First-principles data

DFT-r2SCAN gives AgPt$_{5}$P (#123) a ΔH$_{f}$ of -0.22 eV per atom.
r2SCAN+rVV10 gives Ba3SrIrPt3 (P63/mmc) a ΔH$_{f}$ of -0.67 eV per atom.